DFT results

When the (0001) surface plane of tungstenite (tungsten disulfide) [P63/mmc] is calculated with r2SCAN+rVV10, the surface energy is 0.19 J/m².
When a LuOs2Zr(311) slab [Fm-3m] (another cut) is calculated with r²SCAN, the surface energy is 2.37 J/m².
When the (01-18) surface plane of thorium(IV) nitride (Th3N4) [R-3m] is calculated with r2SCAN+rVV10 (remark: may be polar), the surface energy is 1.50 J/m².
When a Hf2Ni(101) slab [I4/mcm] (no spin) is calculated with r2SCAN+rVV10, the surface energy is 2.29 J/m².
When an AcNaTe2(111) slab [Fm-3m] (another cut) is calculated with r2SCAN+rVV10, the surface energy is 0.55 J/m².
We ran r²SCAN on a GeLaPd(121) slab [Imm2] and found that its surface energy is 0.94 J/m².
When a Lu2Ru(100) slab [I4/mcm] is calculated with PBE, the surface energy is 1.15 J/m².
When the (10-10) surface of HfTi [P-6m2] is calculated with r2SCAN+rVV10, the surface energy is 2.27 J/m².
We ran PBE on a Pd3Sr(100) slab [Pm-3m] and found that its surface energy is 0.60 J/m².
When the (10-1) surface plane of calcium peroxide (CaO2) [C2/c] is calculated with r2SCAN+rVV10, the surface energy is 0.69 J/m².
We ran r2SCAN+rVV10 on a BaGe3Pd(110) slab [I4mm] and found that its surface energy is 0.95 J/m².
We ran PBE on a CaLu3N2O2(01-18) slab [R-3m] and found that its surface energy is 1.01 J/m².
When the (331) surface plane of purple plague (AuAl2) [Fm-3m] is calculated with PBE, the surface energy is 1.12 J/m².
When a CoIrNa2S4(111) slab [P2/m] (no spin) is calculated with r2SCAN+rVV10, the surface energy is 0.77 J/m².
We ran r2SCAN+rVV10 on the (11-20) surface of CaGaGeH [P3m1] and found that its surface energy is 1.02 J/m².
We ran r²SCAN on the (101) surface of YNi2Si2 [I4/mmm] (no spin) and found that its surface energy is 1.97 J/m².